First-principles data

When Fe$_3$Co$_2$Pt (P-3m1, No. 164) is calculated with EAM (force field), the incompressibility is 229 GPa.

When Cu$_3$CS$_4$ (I-42m, No. 121) is calculated with PET-OMat-S (machine-learned potential), the incompressibility is 98 GPa.

When ordered In$_{0.4}$Al$_{0.6}$P$_{0.8}$Sb$_{0.2}$ (Imm2, No. 44) (at the lattice parameters of In$_2$Al$_3$As$_4$Sb) is calculated with PBEsol, the incompressibility is 47 GPa.

We ran MACE-MPA-0 (machine-learned potential) on TaHf$_7$N$_4$ (P3m1, No. 156) and found that its incompressibility is 203 GPa.

When EuI3O9 (P21/c) is calculated with CHGNet 0.3.0 (machine-learned potential), the incompressibility is 25 GPa.

When Ba2Au4Zn3Ga (P-4m2) is calculated with MACE-MPA-0 (machine-learned potential), the incompressibility is 51 GPa.

When BaNdV$_2$O$_5$ (P4/mmm, No. 123) is calculated with MACE-MPA-0 (machine-learned potential), the incompressibility is 121 GPa.

We ran MACE-MPA-0 (machine-learned potential) on LaY$_2$RhPd$_2$Sn$_3$ (Amm2, No. 38) and found that its incompressibility is 88 GPa.